Calculated properties

VAl3O6 [R-3] / HSE06 hybrid DFT / computed band gap: 2.43 eV
Mn(AsF6)2 [P21], scheme: MBD-FI, parts: layers / HSE06 without dispersion (on r2SCAN+U+rVV10's structures) / exfoliation energy in HSE06 without a dispersion term: -4.1 meV/Å²
NiZrEr [Pnma] / BEEF-vdW / volume: 21.0 Å³/atom
(001)-oriented AuPdCa2 surface [Amm2], sites: 2 / the study of adsorption in the RPA (on RPBE's orbitals and structures) / energy of H on one atom less that at its best other site, in the RPA: -0.20 eV / energy of CO on one atom less that at its best other site, in the RPA: 0.14 eV
AlB2-type LuB2 / r2SCAN meta-GGA / Young's modulus: 415 GPa
KAg [Fm-3m] / r2SCAN+rVV10 / volume: 39.4 Å³/atom
PtMgTeO6 [P6322] / r2SCAN meta-GGA / volume: 11.9 Å³/atom
GaGe2Te [P-3m1] / r2SCAN+rVV10 / density: 5.39 g/cm³ / energy above competing phases: 0 meV/atom / cohesive energy: 3.62 eV/atom
Sn2Zr3C2 [P-3m1] / r2SCAN meta-GGA / density: 7.09 g/cm³ / cohesive energy: 6.32 eV/atom / states at Fermi level: 0.231 per eV per atom
ordered Ga0.5Al0.5Te [P-1] / r2SCAN+rVV10 / volume: 31.0 Å³/atom
W5Sr7O22 [P-1] / HSE06 hybrid DFT / volume: 15.8 Å³/atom
SrGe3SiO9 [P321] / HSE06 hybrid DFT / computed band gap: 5.43 eV
AuBi6Ag7Cs14Cl42 [P-1] / HSEsol / computed band gap: 1.06 eV
Ta4Ba5O14 [C2/m] / r2SCAN meta-GGA / density: 7.61 g/cm³ / energy above competing phases: 60 meV/atom / cohesive energy: 6.74 eV/atom / states at Fermi level: 0.30 per eV per atom
Zr3ScN4 [Pm-3m] / a learned potential, on slabs that it relaxed and DFT didn't / mean surface energy of the equilibrium shape, from slabs that a learned potential relaxed and DFT didn't: 1.87 J/m² / share of the equilibrium shape on its main form of face, from slabs that a learned potential relaxed and DFT didn't: 100 % / flatness of the equilibrium shape, from slabs that a learned potential relaxed and DFT didn't: 1 / elongation of the equilibrium shape, from slabs that a learned potential relaxed and DFT didn't: 1 / sphericity of the equilibrium shape, from slabs that a learned potential relaxed and DFT didn't: 0.81
LaPrSn6 [Fm-3m] / r2SCAN meta-GGA / volume: 27.5 Å³/atom
NiMo3Si4 [R3] / r2SCAN meta-GGA / shear modulus: 108 GPa / Young's modulus: 276 GPa
NbGa4O8 [C2/m] / r2SCAN meta-GGA / volume: 11.5 Å³/atom
La2Tm3Ru2 [C2/c], (100) surface / GGA-PBEsol / work function: 2.89 eV
(11-22)-oriented Bi2BaO6 surface [P-31m] / r2SCAN meta-GGA / surface energy: 0.78 J/m2
Ti12O25 [Cm], gap: HSE06, wavelength: 589, thickness: 500 / r2SCAN with independent particles and HSE06's gap, where absorption reaches 1 per μm / photon energy at which absorption reaches 1 per μm: 4.00 eV
Ni2MgO4 [Imma] / r2SCANh / volume: 9.8 Å³/atom
Al26Ni9Li12Si [P-3m1] / BEEF-vdW / density: 3.46 g/cm³ / energy above competing phases: 49 meV/atom / states at Fermi level: 0.17 per eV per atom
TaAlYb2O6 [P21/c] / r2SCAN meta-GGA / net magnetic moment: 0.00 μB/atom
Li8Ca2Cu19 [P-3m1] / r2SCAN+rVV10 / volume: 14.3 Å³/atom
YNaCs2I6 [P21/c] / r2SCAN meta-GGA / density: 4.13 g/cm³ / energy above competing phases: -3 meV/atom / cohesive energy: 3.11 eV/atom
Ti15Sr16TeO48 [R3m], spin polarisation off / HSE06 hybrid DFT / formation energy: -3.16 eV/atom
(100)-oriented Fe4ZrSc surface [F-43m] / r2SCAN meta-GGA / work function: 3.52 eV
YSbO3 [R-3] / r2SCAN+rVV10 / density: 4.81 g/cm³ / energy above competing phases: 171 meV/atom / cohesive energy: 5.74 eV/atom
(010)-oriented BeZnO2 surface [Pna21] / r2SCAN meta-GGA / surface energy: 1.29 J/m2
Ta2ZrMgO8 [C2/c] / r2SCAN meta-GGA / density: 7.28 g/cm³ / energy above competing phases: 1 meV/atom / cohesive energy: 7.13 eV/atom
KSc2Hf5N8 [R-3m] / r2SCAN meta-GGA / bulk modulus: 195 GPa